| crystal | space group | case | method | remark | result |
|---|---|---|---|---|---|
| titanium disilicide | Fddd | freestanding [100]-oriented nanowire, 0.75 nm in diameter,, with a the shortest axis and c the longest, 15 atoms per repeat, as Ti5Si10, 300 K, current along the wire | RPBE on rescaled r²SCAN geometries | not checked against measurements; partly reconstructed from the ideal cut | ballistic conductance 1.98 G₀; ballistic conductance per cross-sectional area 0.342 ×10¹⁵ S/m²; ratio to the bulk's ballistic conductance per area 0.517; ratio to the bulk's conductivity (at the same constant relaxation time) 0.245 |
| OH-terminated amorphous SiO2 (4.1 OH nm⁻²) | - | reaction O-[C3H9Si]* + TaCl5 → O-TaCl4* + [C3H9Si]Cl at a full inhibitor layer of (dimethylamino)trimethylsilane (bound by SiMe3(NMe2) + H* → SiC3H9* + C2H7N; 2.8 per nm²), less one molecule per cell,, 1.45 nm² cell | rev-vdW-DF2//r²SCAN+rVV10 | not checked against measurements; one patch of a glass that a learned potential made; the slab has a lower form | transition-state energy (relative to the separated reactants) 1.11 eV; activation barrier (from the adsorbed state) 1.73 eV; reaction energy (from the separated reactants to the adsorbed products) 0.00 eV; reaction energy (from the separated reactants to the separated products) -0.26 eV |